DFT-HSE06 predicts that Ca₃SrGe₂O₈ [Pm] (at the lattice parameters of SrCa₃Sn₂O₈) (remark: without LO-TO splitting) has a highest phonon wavenumber at q = 0 (without LO–TO splitting) of 649 cm-1.